In2AlN3 in P-3m1 / r²SCAN+D3(BJ)-ATM / volume per atom 11 Å^3/atom